Computed values

the zinc iron selenide ZnFeSe<sub>2</sub> (P-4m2) (uniaxially strained by -1% along [001]) was studied in rev-vdW-DF2, where its volume equals 21.0 Å³ per atom. the hafnium aluminum carbide Hf<sub>5</sub>Al<sub>2</sub>C<sub>3</sub> (R-3m) was studied in PBE, where its volume equals 15.9 Å³ per atom.